{"formula": "SiGe", "sg": "Pmma", "case": "-3% biaxial strain in the (100) plane", "xc": "HSEsol", "theoretical band gap Eg [eV]": 0.37, "experiment": "Si0.5Ge0.5 (alloy, amorphous): optical gap 1.43 eV (film, hydrogenated a-Si,Ge:H, about 50 at.% Ge, magnetron sputtered, Tauc plot)"}
{"formula": "layered α-LiAlO2", "xc": "mBJ", "theoretical band gap Eg [eV]": 8.37}
{"formula": "orthorhombic ordered In0.5Ga0.25Al0.25As", "sg": "Pmm2", "xc": "HSE", "theoretical band gap Eg [eV]": 0.84}
{"formula": "orthorhombic Ba2PbAs2", "sg": "Cmc2_1", "case": "lattice parameters set to Ba2CdAs2 values", "xc": "revPBE", "theoretical band gap Eg [eV]": 0.00}